compound; symmetry; system; method; remark; result
CdSnO3; R32; -1.5% biaxial strain in the (0001) plane; DFT (r2SCAN); -; lowest ω_opt(Γ) (< 0 if imaginary) 85.76 cm⁻¹
rhombohedral Zn2SnHfO6; R3; -; MACE-MPA-0 (machine-learned potential); -; volume per atom 11.9 A^3/atom
orthorhombic RuWCN; Pmm2; -; SevenNet-l3i5 (machine-learned potential); -; volume per atom 10.2 A^3/atom
NaSr2NbS6; Fm-3m; -; SevenNet-l3i5 (machine-learned potential); -; lowest ω_opt(Γ) (< 0 if imaginary) -115.0 cm⁻¹
D022 MoAl3; -; -; DFT (PBE); -; elastic stiffness coefficient c44 92.11 GPa
rhombohedral NiAl4; R-3m; -; DFT (LDA); -; D(E) averaged from about 0.2 eV below to about 0.2 eV above E_F 0.368 states/eV per atom
orthorhombic In4P3Sb; Amm2; -; SCAN; -; volume per atom 27.7 A^3/atom
orthorhombic KYHf2O6; Amm2; with the lattice vectors of KLaHf2O6; DFT (PBEsol); -; calculated band-gap energy 3.93 eV
wurtzite copper(I) chloride; P63mc; -; PET-OMat-S+D3(BJ) (machine-learned potential); -; lowest ω_opt(Γ) (< 0 if imaginary) 27.01 cm⁻¹
Ca2Y2CBi2; P-6m2; -; DFT (PBEsol); -; "theoretical density 5.578 g/cc; average nearest-neighbor distance ⟨d_NN⟩ 2.763 angstrom; unit cell dimension a 4.370 angstrom; cell length c 12.38 angstrom; Bi-site bond length averaged over the 6 nearest neighbours 3.132 angstrom"
tetragonal Na8IrPtO8; P4/m; -; DFT (PBEsol); doubtful: a missing or small moment may come from starting with too little spin, or none; D(E) averaged from about 0.4 eV below to about 0.4 eV above E_F 0.766 states/eV per atom
monoclinic Sc2In3AlN6; Cm; -; MACE-MPA-0 (machine-learned potential); without LO-TO splitting; top zone-centre optical mode 576 cm⁻¹
TlVOF4; P21/c; -; DFT (r2SCAN); -; highest spin moment of any atom 0.000 Bohr magnetons
tetragonal Si2CGe; P-4m2; -; revPBE; -; volume per atom 15.4 A^3/atom
rhombohedral YGa3O6; R3; under biaxial strain of -1% in the (0001) plane; HSE06@PBE; -; calculated smallest valence-to-conduction band gap at the same k-point 4.535 eV
PbTiN2; R-3m; -; DFT (r2SCAN); -; D(E) averaged from about 0.2 eV below to about 0.2 eV above E_F 0.134 states/eV per atom
orthorhombic ScInGaN3; Imm2; -; B3LYP; -; calculated smallest valence-to-conduction band gap at the same k-point 2.981 eV
alpha-silicon nitride; -; [11-20] axis strained uniaxially by -0.5%; GFN1-xTB (tight binding); doubtful; directionally averaged hole effective mass (harmonic mean) 2.494 m_0
MoGeSi; Cmcm; -2% biaxial strain in the (010) plane; DFT (PBE); -; volume per atom 14.0 A^3/atom
ZnPb2SnO5; P3m1; +1.6% biaxial strain in the (0001) plane; rev-vdW-DF2; -; "ΔE vs. the undeformed cell 5.052 meV atom⁻¹; average in-plane stress (σ_xx + σ_yy)/2 (tensile > 0) 3.162 GPa"
Cu6InBi; Pmm2; +3.6% biaxial strain in the (001) plane; PBE+SOC; -; D(E) averaged from about 0.2 eV below to about 0.2 eV above E_F 0.301 states/eV per atom
hexagonal VNbS4; P-6m2; under biaxial strain of -2.4% in the (0001) plane; optB86b-vdW; -; magnetic moment per atom 0.16 μB per atom
trigonal TiSiC2; P3m1; -; DFT (PBEsol); -; "unit cell dimension a 3.246 angstrom; cell length c 5.053 angstrom; theoretical density 3.600 g/cc; average nearest-neighbor distance ⟨d_NN⟩ 1.915 angstrom; shortest C–neighbor distance in the first coordination shell 1.883 angstrom; maximum first-shell bond length around carbon 2.112 angstrom"
trigonal Zn3S2Te; P3m1; -; WC; -; ΔH_f -0.63 eV atom⁻¹